LDA predicts that Cs2KMoBr3F3 (Fmm2) (remark: doubtful: it includes the strain energy of another functional's geometry) has a mixing enthalpy with respect to Fm-3m Cs2KMoBr6 and Fm-3m Cs2KMoF6 of 59.42 meV/atom.